Relaxed structures from a DFT study of Zn on Hf's site near the interface of amorphous HfO2 on amorphous InGaZnO4

They can include metastable forms and reference structures, such as a clean host or a free molecule. Learned potentials proposed many of the starting structures, and made any amorphous part.

A periodic cell (Ga20Hf39In20O160Zn21), relaxed in HSE06:
260
Lattice="11 0 0 0 11 0 0 0 26.3517" pbc="T T T"
O 7.861 0.938 0.056
O 5.929 8.398 0.053
In 1.639 9.292 0.192
O 4.211 5.723 0.436
O 5.132 0.065 0.485
O 3.332 8.261 0.703
Ga 0.902 4.281 0.752
O 10.346 5.533 0.814
In 9.477 2.1 0.884
Zn 5.223 1.989 1.017
O 0.131 7.946 1.09
Zn 6.985 7.456 1.464
O 7.607 9.679 1.5
O 7.17 5.365 1.65
In 4.809 9.519 1.8
In 9.674 9.538 1.845
O 0.736 10.267 1.844
In 1.893 1 1.943
O 1.793 5.367 2.004
Zn 7.242 0.514 2.052
O 0.846 2.841 2.064
O 3.661 2.11 2.236
Ga 8.98 5.465 2.206
In 3.578 6.589 2.246
O 8.765 7.4 2.304
O 6.614 2.369 2.387
Ga 0.598 6.767 2.44
O 9.241 0.797 2.609
O 9.238 3.617 2.633
O 5.348 7.698 2.723
Zn 6.136 4.187 2.82
Zn 2.918 3.717 2.946
O 3.198 10.399 2.851
O 1.917 7.8 3.148
O 5.852 10.798 3.398
O 4.475 4.869 3.46
O 10.434 5.898 3.609
Ga 1.6 9.595 3.571
Zn 4.242 0.878 3.727
Zn 8.098 2.454 3.833
In 0.101 3.852 3.804
O 10.278 9.29 3.912
O 1.205 0.591 4.09
O 7.656 5.979 4.523
In 9.1 7.588 4.49
In 10.175 0.373 4.572
O 1.985 4.031 4.632
In 5.809 7.177 4.685
O 3.699 6.881 4.927
Ga 6.838 10.373 4.862
O 7.277 8.642 4.993
O 6.762 3.272 5.061
O 8.165 0.688 5.218
O 10.224 2.634 5.201
O 3.731 1.668 5.402
O 2.036 9.439 5.437
In 3.63 4.886 5.545
Ga 7.241 4.825 5.889
In 1.997 0.622 6.087
Zn 5.41 2.171 6.069
Ga 3.008 8.047 6.128
O 5.984 0.107 6.335
O 5.631 5.653 6.298
O 9.919 7.513 6.436
O 10.944 10.77 6.482
O 4.73 8.528 6.737
Zn 0.383 8.813 6.729
Ga 10.642 3.064 6.941
Ga 7.728 1.019 7.076
O 0.06 4.777 7.439
O 8.312 4.938 7.396
O 1.811 7.441 7.364
Ga 4.86 10.194 7.485
O 0.993 1.937 7.626
O 3.294 4.545 7.563
Ga 9.76 6.116 7.568
O 6.457 2.281 7.71
Zn 5.566 7.022 7.704
O 3.122 10.765 7.72
O 9.182 2.21 7.762
Zn 1.736 5.636 8.081
O 8.449 10.643 8.067
In 10.39 0.415 8.422
O 7.176 7.362 8.694
O 0.606 9.586 8.817
In 7.799 3.507 8.914
O 5.733 10.477 9.049
Zn 2.026 2.32 9.182
Ga 4.216 4.609 9.236
O 4.492 6.508 9.231
O 10.24 6.7 9.316
In 7.541 9.272 9.272
Ga 2.366 10.077 9.286
Zn 5.486 1.456 9.461
O 3.926 2.775 9.583
O 6.109 4.57 9.982
Ga 10.894 8.367 10.019
O 2.381 5.468 10.105
O 3.618 8.988 10.061
O 2.148 0.55 10.309
O 7.163 2.035 10.285
O 10.104 0.965 10.379
In 6.32 6.69 10.543
Ga 3.149 7.2 10.524
O 9.287 9.076 10.572
O 8.963 4.028 10.65
Ga 9.603 5.747 10.782
O 1.355 2.841 10.978
O 1.37 7.972 11.047
O 6.483 8.851 11.088
Ga 4.919 9.913 11.133
O 5.002 0.745 11.301
In 8.352 0.794 11.364
Zn 0.636 0.745 11.574
In 3.381 1.953 11.604
Ga 1.689 4.513 11.631
O 8.177 6.526 11.612
Zn 6.853 3.489 11.667
O 4.539 6.81 11.829
O 10.974 5.285 11.933
O 3.441 4.021 12.226
In 8.643 8.541 12.514
In 9.869 3.381 12.565
O 0.284 10.054 12.564
O 7.983 2.288 12.882
Ga 4.488 5.328 12.862
Ga 1.073 8.431 12.93
O 4.322 9.549 12.866
O 8.013 10.597 12.97
O 6.221 4.633 13.135
O 10.777 1.681 13.243
O 2.644 1.202 13.389
O 2.039 6.82 13.393
O 10.422 7.6 13.415
Zn 5.692 8.541 13.627
O 1.086 4.024 13.686
Zn 7.747 5.912 13.748
O 7.331 7.753 13.848
Zn 10.323 10.828 13.971
O 9.352 4.766 14.08
Hf 0.269 5.86 14.19
Zn 3.378 10.534 14.198
Hf 7.422 1.029 14.568
Hf 1.424 2.244 14.561
O 4.332 5.627 14.695
O 1.953 9.022 14.69
O 5.659 2.266 14.872
Hf 3.144 7.325 15.14
Hf 5.659 4.221 15.329
O 8.971 10.953 15.344
O 4.851 8.376 15.397
O 0.653 0.475 15.535
O 8.431 2.431 15.705
O 1.782 5.903 15.745
O 6.119 10.945 15.746
O 7.266 5.248 15.851
O 2.802 2.72 15.961
O 10.37 5.946 16.065
O 3.328 10.979 16.112
O 0.053 2.95 16.168
Hf 9.205 4.318 16.243
Hf 9.947 1.219 16.597
Hf 4.671 1.444 16.59
Hf 1.429 9.888 16.633
O 7.655 7.933 16.733
Hf 6.073 9.156 16.904
O 10.998 8.322 16.982
O 5.154 3.642 17.096
O 2.619 7.939 17.061
Hf 0.961 6.612 17.414
Hf 1.835 3.212 17.692
O 10.391 10.586 17.704
Hf 9.13 8.734 17.92
O 10.779 4.329 18.038
O 8.28 4.515 18.01
Hf 6.981 6.207 18.001
O 5.306 7.532 17.962
O 6.008 1.414 18.139
O 7.597 10.04 18.232
O 9.232 1.807 18.366
O 3.504 2.15 18.393
O 2.195 10.132 18.402
O 4.941 9.96 18.526
O 2.156 5.057 18.56
O 1.046 1.707 18.658
O 10.642 5.574 18.773
O 8.403 7.172 19.036
Hf 3.591 8.423 18.98
Hf 5.463 3.203 19.188
O 5.869 5.19 19.227
O 1.554 7.564 19.444
Hf 9.388 3.545 19.552
Hf 6.288 0.008 19.696
Hf 9.871 0.28 19.655
Hf 2.647 0.703 19.694
O 10.056 9.146 19.757
O 7.27 2.948 20.183
Hf 1.222 5.606 20.383
O 4.818 1.268 20.466
O 0.386 3.843 20.642
O 4.138 7.434 20.645
O 3.061 9.793 20.588
O 0.676 0.076 20.674
O 8.118 10.933 20.67
O 9.795 1.938 20.848
O 4.363 3.806 20.816
Zn 9.13 6.765 20.828
O 8.895 4.839 20.94
Hf 0.748 8.98 20.94
O 2.395 1.955 21.324
O 5.976 9.741 21.41
O 0.059 6.952 21.499
Hf 4.45 5.678 21.689
Hf 0.495 2.101 21.861
Hf 7.51 3.839 22.032
O 2.342 5.761 21.995
O 8.026 7.705 22.03
O 6.359 5.466 22.089
Hf 4.204 2.273 22.322
Hf 4.131 9.172 22.29
Hf 7.927 9.658 22.318
O 2.017 8.552 22.513
O 10.114 9.529 22.461
O 4.069 0.155 22.835
O 6.183 2.503 22.959
O 4.066 4.242 23.241
O 4.92 7.372 23.17
O 8.768 2.697 23.301
Hf 1.353 6.905 23.426
O 0.694 0.715 23.463
O 0.475 3.273 23.525
O 8.327 5.174 23.49
Hf 7.056 6.777 23.612
O 8.492 0.028 23.939
O 7.114 8.816 24.043
O 3.289 2.032 24.299
Hf 10.38 10.366 24.315
Hf 9.766 4.122 24.384
O 10.786 5.999 24.431
O 3.793 9.243 24.538
O 6.093 0.277 24.583
Hf 7.331 1.889 24.591
O 2.75 6.349 24.681
O 0.545 8.558 24.841
Hf 4.109 0.187 24.894
O 5.722 5.752 24.899
Hf 1.252 1.952 25.035
Hf 4.034 4.277 25.222
Hf 4.391 7.373 25.369
O 8.167 6.69 25.548
O 8.299 3.451 25.729
O 5.562 3.023 25.763
Hf 7.248 9.947 25.757
O 10.763 0.726 25.869
Hf 10.017 7.229 25.86
O 9.287 9.259 25.861
O 10.803 3.218 25.99
O 2.275 3.617 26.034
O 2.355 0.358 26.143
Zn 7.01 4.894 26.12

A periodic cell (Ga20Hf39In20O160Zn21, charge -1, net moment 1 μB), relaxed in HSE06:
260
Lattice="11 0 0 0 11 0 0 0 26.3517" pbc="T T T"
O 7.924 0.94 0.074
O 6.085 8.341 0.104
In 1.747 9.239 0.254
O 4.45 5.657 0.403
O 5.174 0.064 0.499
O 3.476 8.22 0.646
Ga 0.913 4.269 0.732
O 10.387 5.512 0.816
In 9.539 2.078 0.888
Zn 5.232 1.991 1.014
O 0.219 7.882 1.109
O 7.696 9.695 1.499
Zn 6.996 7.437 1.594
O 7.216 5.365 1.657
In 4.856 9.512 1.793
In 9.731 9.452 1.84
In 1.907 0.983 1.91
O 0.768 10.226 1.861
Zn 7.274 0.516 2.028
O 0.863 2.828 2.05
O 1.873 5.355 1.96
In 3.676 6.552 2.13
O 3.664 2.107 2.223
Ga 9.035 5.449 2.184
O 8.803 7.375 2.313
O 6.626 2.373 2.378
Ga 0.696 6.738 2.486
O 9.266 3.62 2.63
O 9.252 0.85 2.662
O 5.369 7.702 2.768
O 3.229 10.399 2.823
Zn 2.951 3.728 2.929
Zn 6.191 4.184 2.885
O 2.024 7.8 3.116
O 5.88 10.793 3.389
O 4.506 4.88 3.464
O 10.492 5.883 3.613
Ga 1.664 9.584 3.573
Zn 4.267 0.881 3.705
Zn 8.139 2.413 3.817
In 0.114 3.812 3.803
O 10.279 9.253 3.917
O 1.22 0.572 4.084
O 7.648 5.968 4.545
In 9.101 7.562 4.503
In 10.184 0.336 4.568
O 2 4.017 4.61
In 5.789 7.161 4.737
Ga 6.844 10.357 4.864
O 6.781 3.26 5.032
O 3.696 6.856 4.986
O 7.274 8.621 4.993
O 8.171 0.656 5.237
O 10.223 2.615 5.202
O 3.741 1.668 5.382
O 2.059 9.426 5.432
In 3.62 4.864 5.562
Ga 7.242 4.798 5.902
In 2.003 0.618 6.076
Zn 5.421 2.158 6.052
Ga 3.006 8.037 6.161
O 5.966 0.088 6.33
O 5.628 5.61 6.327
O 9.909 7.484 6.444
O 10.948 10.732 6.472
Zn 0.369 8.784 6.749
O 4.732 8.509 6.766
Ga 10.626 3.047 6.945
Ga 7.712 0.998 7.083
O 0.045 4.762 7.444
O 8.299 4.915 7.414
O 1.792 7.436 7.379
Ga 4.849 10.186 7.495
O 0.989 1.92 7.593
O 3.265 4.548 7.58
Ga 9.742 6.097 7.589
O 6.448 2.274 7.698
Zn 5.538 6.984 7.734
O 3.103 10.742 7.706
O 9.167 2.188 7.758
Zn 1.708 5.632 8.111
O 8.416 10.6 8.051
In 10.362 0.376 8.392
O 7.142 7.348 8.716
O 0.566 9.546 8.821
In 7.779 3.484 8.933
O 5.702 10.486 9.066
Zn 1.994 2.305 9.169
Ga 4.167 4.594 9.271
O 4.463 6.489 9.27
O 10.204 6.691 9.327
In 7.504 9.261 9.301
Ga 2.326 10.054 9.267
Zn 5.453 1.464 9.486
O 3.894 2.759 9.583
O 6.068 4.545 10.017
O 3.584 8.966 10.024
O 2.339 5.472 10.123
Ga 10.852 8.36 10.061
O 2.109 0.529 10.283
O 10.087 0.921 10.326
O 7.144 2.012 10.286
In 6.265 6.674 10.563
Ga 3.099 7.201 10.558
O 9.229 9.039 10.588
O 8.929 4.02 10.654
Ga 9.54 5.748 10.789
O 1.329 2.847 10.934
O 1.336 7.967 11.08
O 6.401 8.833 11.094
Ga 4.855 9.933 11.113
O 4.945 0.763 11.316
In 8.379 0.818 11.386
Zn 0.605 0.675 11.552
In 3.304 1.948 11.623
Ga 1.614 4.499 11.649
O 8.108 6.517 11.62
Zn 6.768 3.473 11.688
O 10.912 5.312 11.927
O 4.484 6.812 11.887
O 3.384 4.021 12.222
In 8.545 8.54 12.545
In 9.806 3.383 12.596
O 0.187 10.005 12.552
O 4.181 9.546 12.804
O 7.88 2.294 12.896
Ga 4.396 5.319 12.923
O 7.969 10.587 12.935
Ga 0.991 8.41 12.974
O 10.659 1.602 13.078
O 6.14 4.633 13.18
O 2.485 1.153 13.347
O 1.943 6.784 13.44
O 10.322 7.581 13.413
Zn 5.487 8.397 13.49
O 0.974 3.987 13.622
Zn 7.666 5.913 13.725
O 7.177 7.73 13.835
Zn 10.193 10.811 13.942
O 9.224 4.77 14.053
Hf 0.16 5.842 14.19
Zn 3.22 10.483 14.164
Hf 1.242 2.187 14.55
Hf 7.249 1.059 14.568
O 1.826 8.977 14.722
O 4.227 5.591 14.753
O 5.456 2.276 14.853
Hf 2.967 7.273 15.243
O 4.692 8.334 15.308
O 8.795 10.939 15.312
Hf 5.593 4.223 15.373
O 0.509 0.411 15.496
O 10.56 2.797 15.637
O 5.97 10.939 15.722
O 8.058 2.416 15.805
O 1.611 5.842 15.785
O 2.553 2.689 15.978
O 7.164 5.27 15.993
O 10.155 6.028 16.002
O 3.233 10.93 16.071
Hf 9.162 4.267 16.229
Hf 9.762 1.179 16.542
Hf 4.525 1.413 16.558
Hf 1.329 9.882 16.724
O 7.589 8.263 16.792
Hf 5.849 9.119 16.765
O 4.888 3.678 17.089
O 2.463 7.961 17.13
O 10.875 8.329 17.099
O 0.1 4.239 17.54
Hf 0.647 6.471 17.47
Hf 2.005 3.447 17.78
O 5.209 7.435 17.838
O 10.532 10.717 17.757
Hf 6.946 6.247 18.008
Hf 9.112 8.901 18.038
O 5.892 1.409 18.062
O 8.511 4.661 18.077
O 9.406 2.05 18.314
O 3.473 2.087 18.376
O 2.241 10.311 18.402
O 8.031 10.56 18.499
O 2.214 5.296 18.634
O 5.141 9.898 18.556
O 1.061 2.203 18.986
O 8.227 7.357 19.031
Hf 3.573 8.496 19.006
Hf 5.333 3.148 19.151
O 5.957 5.099 19.235
O 10.65 6.036 19.237
Hf 10.068 3.789 19.29
Hf 9.731 0.444 19.672
O 1.649 7.828 19.663
Hf 6.383 0.222 19.776
Hf 2.606 0.806 19.792
O 10.057 9.237 19.865
O 6.931 2.457 20.21
O 4.65 1.234 20.45
Hf 1.333 5.88 20.448
O 8.68 4.814 20.513
Zn 9.304 6.824 20.619
O 4.266 7.484 20.597
O 3.104 9.888 20.615
O 0.584 0.232 20.697
O 9.717 2.262 20.808
O 4.265 3.804 20.76
O 0.48 4.092 20.839
O 8.176 0.105 20.95
Hf 0.767 9.12 21.067
O 6.07 9.803 21.425
O 2.369 1.996 21.493
Hf 4.615 5.663 21.625
O 0.214 7.1 21.747
Hf 7.709 3.439 21.815
Hf 0.453 2.227 21.883
O 8.127 7.674 21.887
O 2.553 5.898 22.036
O 6.488 5.125 22.096
Hf 4.244 9.18 22.243
Hf 4.224 2.288 22.331
Hf 7.987 9.605 22.356
O 2.149 8.69 22.602
O 10.165 9.526 22.558
O 8.822 5.089 22.81
O 4.122 0.173 22.852
O 6.265 2.423 22.934
O 5.109 7.291 23.039
O 4.163 4.23 23.209
O 8.834 2.616 23.366
Hf 7.321 6.547 23.389
O 0.652 0.757 23.474
Hf 1.558 6.975 23.452
O 0.481 3.312 23.581
O 8.531 10.932 24.047
O 7.251 8.62 24.068
O 3.335 2.048 24.336
Hf 9.745 4.271 24.39
Hf 10.445 10.353 24.373
O 0.129 5.937 24.531
O 4.048 9.196 24.481
O 6.161 0.224 24.602
Hf 7.373 1.88 24.61
O 2.997 6.312 24.706
O 5.955 5.757 24.822
Hf 4.172 0.166 24.881
O 0.66 8.555 24.894
Hf 1.259 1.969 25.017
O 8.588 6.224 25.085
Hf 4.019 4.294 25.174
Hf 4.672 7.348 25.244
O 8.281 3.494 25.671
Hf 7.341 9.892 25.731
O 5.586 3.037 25.767
Hf 10.193 7.167 25.81
O 10.831 0.704 25.939
O 9.342 9.119 25.875
O 10.802 3.208 25.986
O 2.295 3.632 26.022
O 2.409 0.289 26.125
Zn 6.855 4.732 26.21

A periodic cell (Ga20Hf39In20O160Zn21, charge -2), relaxed in HSE06:
260
Lattice="11 0 0 0 11 0 0 0 26.3517" pbc="T T T"
O 7.901 0.945 0.07
O 6.014 8.382 0.082
In 1.698 9.271 0.228
O 4.341 5.722 0.442
O 5.161 0.084 0.508
Ga 0.922 4.279 0.749
O 3.409 8.257 0.69
In 9.525 2.08 0.865
O 10.396 5.534 0.858
Zn 5.229 2.005 1.013
O 0.166 7.932 1.117
Zn 6.988 7.418 1.497
O 7.646 9.689 1.511
O 7.199 5.346 1.629
In 4.856 9.517 1.794
In 9.701 9.508 1.838
In 1.913 0.995 1.917
O 0.762 10.254 1.863
Zn 7.259 0.524 2.023
O 1.841 5.361 2
O 0.868 2.839 2.067
O 3.668 2.113 2.241
Ga 9.004 5.451 2.196
In 3.62 6.589 2.197
O 8.771 7.374 2.309
O 6.612 2.367 2.408
Ga 0.633 6.746 2.457
O 9.254 0.825 2.631
O 9.255 3.615 2.627
O 5.371 7.695 2.745
Zn 6.147 4.191 2.806
O 3.228 10.397 2.841
Zn 2.93 3.728 2.937
O 1.96 7.795 3.139
O 5.872 10.793 3.394
O 4.496 4.868 3.47
O 10.461 5.891 3.628
Ga 1.646 9.591 3.562
Zn 4.266 0.882 3.713
Zn 8.116 2.434 3.818
In 0.107 3.833 3.802
O 10.26 9.271 3.91
O 1.216 0.583 4.087
O 7.652 5.96 4.531
In 9.096 7.569 4.489
In 10.181 0.352 4.558
O 1.99 4.02 4.628
In 5.804 7.155 4.704
O 3.701 6.862 4.947
Ga 6.846 10.355 4.858
O 7.273 8.62 5.002
O 6.788 3.244 5.072
O 8.17 0.659 5.225
O 10.219 2.621 5.194
O 3.738 1.668 5.391
O 2.047 9.428 5.426
In 3.628 4.867 5.551
Ga 7.242 4.801 5.895
In 2.001 0.619 6.072
Zn 5.416 2.159 6.06
Ga 3.006 8.035 6.132
O 5.97 0.089 6.323
O 5.63 5.623 6.31
O 9.908 7.49 6.434
O 10.944 10.737 6.464
O 4.725 8.51 6.748
Zn 0.373 8.785 6.73
Ga 10.628 3.049 6.936
Ga 7.712 1 7.073
O 0.046 4.763 7.435
O 8.303 4.918 7.405
O 1.798 7.423 7.352
Ga 4.851 10.184 7.483
O 0.99 1.922 7.587
O 3.276 4.542 7.565
Ga 9.745 6.102 7.579
O 9.168 2.188 7.748
O 6.446 2.263 7.706
Zn 5.545 6.995 7.717
O 3.106 10.743 7.698
O 8.42 10.602 8.039
Zn 1.716 5.625 8.096
In 10.366 0.374 8.382
O 7.153 7.346 8.696
O 0.577 9.542 8.806
In 7.783 3.484 8.922
O 5.711 10.479 9.048
Zn 2.007 2.302 9.156
O 4.471 6.49 9.248
Ga 4.18 4.592 9.255
O 10.213 6.691 9.315
In 7.511 9.258 9.287
Ga 2.335 10.049 9.258
Zn 5.465 1.456 9.476
O 3.905 2.756 9.571
O 6.079 4.546 9.986
Ga 10.862 8.357 10.049
O 3.592 8.965 10.02
O 2.353 5.462 10.1
O 2.119 0.526 10.27
O 10.097 0.919 10.315
O 7.155 2.01 10.279
Ga 3.111 7.193 10.538
O 8.941 4.017 10.638
In 6.278 6.668 10.551
O 9.241 9.047 10.572
Ga 9.551 5.745 10.782
O 1.338 2.842 10.917
O 1.35 7.957 11.057
O 6.407 8.822 11.071
Ga 4.867 9.921 11.114
O 4.95 0.752 11.297
In 8.388 0.805 11.373
Zn 0.619 0.669 11.537
In 3.317 1.943 11.613
Ga 1.631 4.493 11.632
O 8.123 6.525 11.598
Zn 6.798 3.47 11.675
O 10.936 5.31 11.902
O 4.491 6.806 11.858
O 3.398 4.017 12.202
In 8.563 8.53 12.53
O 0.212 9.988 12.527
In 9.835 3.363 12.572
O 4.208 9.546 12.812
O 7.911 2.281 12.875
Ga 4.407 5.321 12.901
O 7.923 10.566 12.898
Ga 1.018 8.396 12.959
O 10.688 1.584 13.061
O 6.15 4.628 13.133
O 2.509 1.144 13.337
O 1.97 6.775 13.417
O 10.345 7.576 13.394
Zn 5.52 8.425 13.524
O 0.99 3.969 13.597
Zn 7.667 5.906 13.791
O 7.201 7.731 13.826
Zn 10.261 10.793 13.943
O 9.252 4.758 14.012
Hf 0.18 5.828 14.166
Zn 3.245 10.483 14.179
Hf 7.264 1.021 14.534
Hf 1.271 2.177 14.55
O 4.247 5.576 14.733
O 1.851 8.963 14.712
O 5.465 2.229 14.802
Hf 2.987 7.255 15.24
Hf 5.61 4.18 15.321
O 4.712 8.331 15.326
O 8.827 10.913 15.262
O 0.543 0.387 15.48
O 10.581 2.761 15.613
O 6.008 10.918 15.732
O 8.072 2.385 15.759
O 1.622 5.823 15.751
O 7.183 5.258 15.875
O 2.553 2.703 15.987
O 10.173 5.999 15.967
O 3.257 10.943 16.076
Hf 9.181 4.233 16.183
Hf 9.772 1.15 16.521
Hf 4.578 1.406 16.566
Hf 1.339 9.845 16.723
O 7.597 8.184 16.796
Hf 5.878 9.102 16.796
O 4.977 3.613 17.042
O 2.47 7.924 17.118
O 10.887 8.289 17.096
Hf 0.648 6.417 17.453
O 0.067 4.195 17.551
O 10.543 10.677 17.72
Hf 1.956 3.378 17.801
O 5.204 7.433 17.845
O 8.481 4.664 17.974
Hf 6.98 6.22 17.968
O 5.938 1.391 18.076
Hf 9.121 8.839 18.056
O 9.366 2.02 18.272
O 3.521 2.102 18.383
O 2.273 10.242 18.393
O 8.026 10.492 18.455
O 2.195 5.26 18.614
O 5.144 9.889 18.566
O 1.093 1.991 18.879
Hf 3.583 8.458 19.008
O 5.973 5.067 19.148
O 8.211 7.316 19.063
Hf 5.363 3.145 19.157
O 10.629 6.026 19.209
Hf 9.933 3.793 19.313
Hf 9.772 0.415 19.627
O 1.661 7.794 19.665
Hf 6.397 0.208 19.775
Hf 2.644 0.762 19.763
O 10.06 9.227 19.852
O 6.936 2.509 20.263
Hf 1.283 5.84 20.425
O 4.682 1.226 20.459
O 8.802 4.73 20.64
O 4.249 7.46 20.628
O 3.126 9.861 20.614
O 0.621 0.175 20.701
O 9.812 2.165 20.727
O 0.55 3.995 20.729
Zn 9.193 6.673 20.681
O 4.296 3.827 20.779
O 8.188 0.075 20.894
Hf 0.751 9.082 21.046
O 2.4 1.967 21.448
O 6.061 9.795 21.428
Hf 4.521 5.679 21.69
O 0.151 7.068 21.724
Hf 0.482 2.168 21.833
Hf 7.648 3.645 21.829
O 8.105 7.656 21.948
O 6.425 5.279 22.064
O 2.459 5.882 22.058
Hf 4.236 2.294 22.329
Hf 4.217 9.196 22.262
Hf 7.991 9.602 22.322
O 2.11 8.667 22.597
O 10.151 9.525 22.558
O 4.128 0.178 22.861
O 6.237 2.479 22.99
O 5.028 7.347 23.119
O 8.867 2.635 23.245
O 4.111 4.237 23.236
O 8.543 5.15 23.229
Hf 1.448 6.981 23.448
O 0.676 0.748 23.479
O 0.52 3.295 23.542
Hf 7.193 6.658 23.508
O 8.527 10.999 24.011
O 7.221 8.725 24.054
O 3.33 2.046 24.335
Hf 9.806 4.154 24.341
Hf 10.431 10.371 24.36
Hf 7.423 1.851 24.53
O 10.939 5.973 24.501
O 3.94 9.234 24.534
O 6.148 0.252 24.608
O 2.873 6.343 24.725
Hf 4.164 0.189 24.896
O 5.814 5.747 24.854
O 0.606 8.575 24.89
Hf 1.285 1.97 25.02
Hf 4.04 4.311 25.21
Hf 4.525 7.37 25.309
O 8.311 6.533 25.417
O 8.323 3.445 25.64
Hf 7.312 9.923 25.743
O 5.573 3.091 25.82
O 10.819 0.735 25.927
Hf 10.088 7.195 25.854
O 9.332 9.223 25.898
O 10.826 3.227 25.992
O 2.305 3.631 26.048
O 2.393 0.329 26.142
Zn 6.962 4.787 26.123
